Simulation summary

DFT-PBE predicts that a neutral Mg monovacancy (5-fold site) in monoclinic Mg₄SnSiO₈ (P2/m) (28-atom supercell) has a largest spin moment on one atom of 0.410 μB.